Computed values

At the GGA-PBEsol level, the (010) surface of Si5CGe4 (Cm) (3.7 Å film) shows a γ$_{surf}$ of 0.97 J/m².
According to GGA-PBEsol, the (11-20) face of MnNiSn (P6$_{3}$/mmc) (6.5 Å thick film) has an electronic DOS in a window of about ±0.2 eV centered on the Fermi energy of 0.873 states/eV per atom, a spin polarization around the Fermi energy of -28.57 % and a maximum site-projected spin moment of 3.518 μB.
According to HSE, the (1 1 0) face of Hf$_{2}$NbGa (P4/mmm) (12.1 Å thick film) has a calculated energy gap of 0.00 eV.
At the GGA-PBEsol level, FeCoGa (I4mm) shows a cell volume per atom of 11.5 Å³/atom.